* In6AlAs6P [R3m]: DFT-HSE06 theoretical minimum vertical band gap 0.755 eV
* Sr₂Ba₂Se₃Te [Pmmm], +2% biaxial strain in the (001) plane: MN15-L theoretical minimum vertical band gap 2.027 eV
* RbPbAs [P63mc]: GW (G0W0 from PBE) (remark: doubtful: the result may have an error that comes from the set-up or the analysis) theoretical minimum vertical band gap 0.843 eV
* LuCsCl₂Br₂ [R3m], at 0.5 GPa: r²SCAN+rVV10 theoretical minimum vertical band gap 4.904 eV
* C6H4Br2O2S [Pc], -2% biaxial strain in the (001) plane: HSE06+D3(BJ) theoretical minimum vertical band gap 4.120 eV, direction-averaged hole mass mh (harmonic mean) 3.994 m0
* scandium indium aluminum nitride (Sc₂In₃AlN₆) [P3m1], +1.2% biaxial strain in the (0001) plane: DD-r²SCANH theoretical minimum vertical band gap 2.635 eV
* C18H16O4S2 [P21/c], at 4 GPa: M11 theoretical minimum vertical band gap 8.060 eV
* barium calcium aluminum oxide (BaCaAl₄O₈) [Pm], -0.75% biaxial strain in the (100) plane: HSE12 theoretical minimum vertical band gap 6.687 eV, median photon energy hν for optical transitions 14.51 eV